When an oxygen vacancy neighboring hafnium-site titanium (VO–TiHf) in monoclinic hafnium(IV) oxide (No. 14) (charge 0, spin 1, on the O site with 3 Hf at a mean 2.08 Å, about C1 symmetry, nucleus: Hf with 7 O at 2.06 to 2.26 Å, 3.33 Å from the atom with the most spin) is calculated with r2SCAN on HSE06 geometries (remark: hardly checked against measurements for such a metal; the isotropic part lacks core polarization), the isotropic component of the ¹⁷⁷Hf hyperfine tensor is 6.57 MHz and the b(¹⁷⁷Hf) in A∥ = a + 2b is -0.22 MHz.